1. the reaction WOF3* → WOF2* + F* on Si-terminated tetragonal WSi2(112) precovered with 12.9 O per nm², 1.24 nm² cell: harmonic transition-state theory on optB88-vdW//rev-vdW-DF2 (remark: the same calculation in rev-vdW-DF2 missed its lab check on clean surfaces' barriers; the surface itself rearranges; the layer rearranges into a higher form than its reference, and a lower one may exist; may include a further rebuilding of the surface; may be too fast, as any rise to the separated fragments isn't counted; a reactant or product has no intact minimum; further bonds break past the saddle) log10(k<sub>1</sub>/s⁻¹), forward step, T = 200 °C 12.4, log10(k<sub>1</sub>/s⁻¹), forward step, T = 300 °C 12.5, log10(k<sub>1</sub>/s⁻¹), forward step, T = 400 °C 12.5
2. amorphous-phase Zr<sub>2</sub>Al<sub>2</sub>O<sub>7</sub>, reaction Al-O + H2 → Al-H + H-O of one molecule with one Al-O bond, at one 1.81 Å bond picked for a low product, with the attacked Al bonded to 5 O, and the leaving O to 2 Al and 1 Zr at angles of 104° and 136° to the bond, with the molecule beside it, before it reacts: r2SCAN+rVV10 (remark: a learned potential made the glass) Al···O separation of the attacked centre and the leaving atom 1.87 Å, Al–H attack distance (target atom to the attacking atom of the molecule) 2.06 Å, H–H separation between the attacking and transferring atoms of the molecule 0.77 Å, leaving O–transferred H separation 2.19 Å
3. amorphous InZnO_x (In/Zn = 2/1), In atom (bonded to 6 O at 2.12 to 2.42 Å), defect-free, quenched sample 8: r2SCAN with semicore states (remark: such values missed their lab check, which had only other elements; a learned potential made the glass) nuclear quadrupole interaction constant C_Q(¹¹⁵In) 119 MHz
4. the aqueous cleavage of the Ti-O bond of Ti(OH)F2-OTi(OH)3 (a cluster model of TiO2) by HF with H3O⁺, 3 further explicit waters, etchant at 1 mol/L, its parts already together, a path on which the metal first binds the new group: r2SCAN-D4/SMD//B3LYP-D4 (remark: this method missed its lab check; the metal has fewer neighbors than in many solids, so may react far more easily than its film; the metal may hold too few waters; ωB97M-V's barriers on metals are below measured ones; forms with a further bridge, which can be much lower, were left out) Gibbs free energy barrier at 25 °C (largest rise from the reactants or any preceding minimum) 55.5 kJ mol⁻¹, log₁₀(k<sub>TST</sub>/s⁻¹) per bond (25 °C, [preassociated etchant] = 1 M) 3.1
5. fivefold site on the (01-12) surface of GaF<sub>3</sub>, ligand transfer F* + NbCl5 → Cl* + NbFCl4, which hands Cl to a top Ga atom (originally bonded to 5 F), 2.01 nm² cell: ωB97M-V//r2SCAN+rVV10 (remark: not checked against measurements) energy of the lowest-energy bound state located relative to the separated reactants -2.43 eV
6. the reaction MoO2F2* + Zn* → MoO2F* + ZnF* on Mo(110) precovered with 14.3 Zn per nm², 1.12 nm² cell: RPBE//rev-vdW-DF2 (remark: the barrier may be too low, as DFT didn't follow the whole path; only an estimate, as no saddle converged) E<sub>act</sub> vs. separately adsorbed reactants 0.30 eV
7. gaseous SiFClI, name: chlorofluoroiodosilyl radical: binary-encounter-Bethe (BEB) theory on G0W0 levels//ωB97X-D3(BJ) (remark: not checked against measurements) total electron ionization cross section at 10 eV 0.0767 Å², total electron ionization cross section at 12 eV 0.748 Å², total electron ionization cross section at 15 eV 2.48 Å², total electron ionization cross section at 20 eV 5.39 Å², total electron ionization cross section at 30 eV 9.23 Å², total electron ionization cross section at 50 eV 12.0 Å²
8. dissociation of adsorbed C<sub>2</sub>H<sub>6</sub> into 2 adsorbed CH<sub>3</sub> on Ir(100): optB88-vdW//rev-vdW-DF2 (remark: the same calculation in rev-vdW-DF2 missed its lab check; only an estimate, as no saddle converged) reaction barrier measured from the adsorbed reactant 1.50 eV, transition-state energy referenced to the vapour-phase reactant 1.15 eV